At the GGA-PBE level, CaY<sub>2</sub>Te<sub>4</sub> (R-3m) shows an E<sub>form</sub> of -1.46 eV per atom.